Computed values

the GaAs1−xPx (x = 0.375)–InxGa1−xP (x = 0.6875) heterointerface (substrate: GaAs(001)) was studied in HSE06 + SOC, where its electron barrier from the first layer into the second equals -0.207 eV, its hole barrier from the first layer into the second equals 0.272 eV, its calculated first layer's gap equals 1.605 eV and its calculated second layer's gap equals 1.670 eV. Within HSE06 + SOC, In0.25Ga0.75As0.3125Sb0.6875/In0.3125Al0.5Ga0.1875Sb on InAs0.9375Sb0.0625(110) is found to have an electron barrier from the first layer into the second of 0.724 eV, a hole barrier from the first layer into the second of -0.047 eV, a calculated first layer's gap of 0.266 eV and a calculated second layer's gap of 0.943 eV. Within HSE06 + SOC, the ZnS1−xTex (x = 0.75)–Hg0.625Cd0.375S0.75Se0.25 heterointerface (substrate: InP(001)) is found to have an electron barrier from the first layer into the second of -1.672 eV, a hole barrier from the first layer into the second of 0.593 eV, a calculated first layer's gap of 1.821 eV and a calculated second layer's gap of 0.742 eV. Within HSE06 + SOC, CdSe0.125Te0.875/CdSe0.375Te0.625 on CdTe(001) is found to have an electron barrier from the first layer into the second of -0.166 eV, a hole barrier from the first layer into the second of 0.085 eV, a calculated first layer's gap of 1.141 eV and a calculated second layer's gap of 1.061 eV.